Computed values

ScZrS (P4/nmm) by r²SCAN -> reflectivity for light of wavelength 450 nm 40 %, reflectivity for light of wavelength 550 nm 41 %, reflectivity for light of wavelength 633 nm 41 %, reflectivity for light of wavelength 650 nm 41 %